Calculated properties

| Crystal | Case | Functional | Remark | Result |
|---|---|---|---|---|
| solution-phase equilibrium C<sub>9</sub>H<sub>6</sub>NO⁻ + [Co(H<sub>2</sub>O)<sub>6</sub>]²⁺ ⇌ [Co(C<sub>9</sub>H<sub>6</sub>NO)(H<sub>2</sub>O)<sub>4</sub>]⁺ + 2 H<sub>2</sub>O (solvent: water) | ligand, in any protonation state: 8-hydroxyquinolinate | LC-ωPBE-D3(BJ)/SMD//B3LYP-D4 with no outer waters | the same calculation in ωB97M-V/SMD missed its lab check; the method's mean absolute error on like measurements is 10.4 log units | common logarithm of the equilibrium binding constant at 25 °C 18.7 |
| aqueous equilibrium [Al(C<sub>6</sub>H<sub>4</sub>O<sub>2</sub>)<sub>2</sub>(H<sub>2</sub>O)<sub>2</sub>]⁻ + C<sub>6</sub>H<sub>4</sub>O<sub>2</sub>²⁻ ⇌ [Al(C<sub>6</sub>H<sub>4</sub>O<sub>2</sub>)<sub>3</sub>]³⁻ + 2 H<sub>2</sub>O | ligand, in any protonation state: catecholate | PBE0-D3(BJ)/SMD//B3LYP-D4 with 12 explicit outer waters | the same calculation in ωB97M-V/SMD missed its lab check; the method's mean absolute error on like measurements is 3.3 log units | common logarithm of the equilibrium binding constant at 25 °C 10.9 |
| the aqueous equilibrium [InI(H2O)5]²⁺ + I⁻ ⇌ [InI2(H2O)4]⁺ + H2O | - | PBE0-D3(BJ)/SMD//B3LYP-D4 with no outer waters | the same calculation in ωB97M-V/SMD missed its lab check; the method's mean absolute error on like measurements is 10.0 log units | common logarithm of the equilibrium binding constant at 25 °C 8.5 |
| complexation reaction [Ce(C<sub>2</sub>O<sub>4</sub>)(H<sub>2</sub>O)<sub>7</sub>]⁺ + C<sub>2</sub>O<sub>4</sub>²⁻ → [Ce(C<sub>2</sub>O<sub>4</sub>)<sub>2</sub>(H<sub>2</sub>O)<sub>4</sub>]⁻ + 3 H<sub>2</sub>O in water | ligand, in any protonation state: oxalate | ωB97M-V/C-PCM//B3LYP-D4 with no outer waters | the same calculation in ωB97M-V/SMD missed its lab check | common logarithm of the equilibrium binding constant at 25 °C 15.7 |
| [Ir(H<sub>2</sub>O)<sub>6</sub>]³⁺(aq) + C<sub>3</sub>H<sub>3</sub>N<sub>2</sub>⁻(aq) ⇌ [Ir(C<sub>3</sub>H<sub>4</sub>N<sub>2</sub>)(OH)(H<sub>2</sub>O)<sub>4</sub>]²⁺(aq) + H<sub>2</sub>O | ligand, in any protonation state: pyrazole | r2SCAN-D4/SMD//B3LYP-D4 with no outer waters | the same calculation in ωB97M-V/SMD missed its lab check; the method's mean absolute error on like measurements is 10.1 log units | common logarithm of the equilibrium binding constant at 25 °C 36.4 |
| reaction [Ir(H<sub>2</sub>O)<sub>6</sub>]³⁺ + C<sub>2</sub>O<sub>4</sub>²⁻ ⇌ [Ir(C<sub>2</sub>O<sub>4</sub>)(H<sub>2</sub>O)<sub>4</sub>]⁺ + 2 H<sub>2</sub>O in aqueous solution | ligand, in any protonation state: oxalate | ωB97M-V/SMD//B3LYP-D4 with no outer waters | this method missed its lab check; the method's mean absolute error on like measurements is 9.3 log units | common logarithm of the equilibrium binding constant at 25 °C 26.5; standard Gibbs free energy of reaction at 25 °C -151.4 kJ/mol |